Si, Mn_i–B_Si complex, charge state 0, S = 2, approximately Cs symmetry | PBEsol on HSE06 geometries | net spin on all the B atoms 0.09 electrons | net spin on all the Mn atoms 2.97 electrons | net spin on all the Si atoms 0.94 electrons
4H-SiC, C_i–B_C complex, polytype: 4H, site: C (k), charge: 0, electron spin: 1/2, symmetry: ~Cs | PBEsol on HSE06 geometries (remark: this charge is never the stable one) | net spin on all the B atoms 0.08 electrons | net spin on all the C atoms 0.58 electrons | net spin on all the Si atoms 0.33 electrons